Simulation summary

ZnNiF4 (Cmmm)
functional: r²SCAN
bulk modulus: 122 GPa

perovskite NaSbO3 (Pnma)
functional: r²SCAN+rVV10
formation energy: -1.80 eV/atom